Simulation summary

Calculations on tetragonal LaAu4 [I4/mmm] with DFT-r2SCAN yield a plasma energy of 5.32 eV, a square root of the mean-square Fermi velocity of 9.08 ×10⁵ m/s, a resistivity–mean free path product (ρλ) of 16.0 ×10⁻¹⁶ Ω m², a min. plasma freq. of 4.66 eV, a Drude plasma energy (maximum over directions) of 5.62 eV and a ρλ product along the best axis of 14.5 ×10⁻¹⁶ Ω m².

With r2SCAN+rVV10, we obtain for Sr2Pd2As [C2/m] a plasma energy of 2.26 eV, a square root of the mean-square Fermi velocity of 3.47 ×10⁵ m/s, a resistivity–mean free path product (ρλ) of 37.2 ×10⁻¹⁶ Ω m², a min. plasma freq. of 0.97 eV, a Drude plasma energy (maximum over directions) of 2.86 eV and a ρλ product along the best axis of 25.3 ×10⁻¹⁶ Ω m².

Calculations on rhombohedral Sr2Cu6Al3 [R-3c] with DFT-r2SCAN yield a plasma energy of 3.15 eV, a square root of the mean-square Fermi velocity of 4.66 ×10⁵ m/s, a resistivity–mean free path product (ρλ) of 25.3 ×10⁻¹⁶ Ω m², a min. plasma freq. of 2.81 eV, a Drude plasma energy (maximum over directions) of 3.30 eV and a ρλ product along the best axis of 23.1 ×10⁻¹⁶ Ω m².

Calculations on Sc2MnIr3Si4 [P-4m2] with DFT-r2SCAN yield a plasma energy of 3.00 eV, a square root of the mean-square Fermi velocity of 3.20 ×10⁵ m/s, a resistivity–mean free path product (ρλ) of 19.1 ×10⁻¹⁶ Ω m², a min. plasma freq. of 1.92 eV, a Drude plasma energy (maximum over directions) of 3.42 eV and a ρλ product along the best axis of 15.1 ×10⁻¹⁶ Ω m².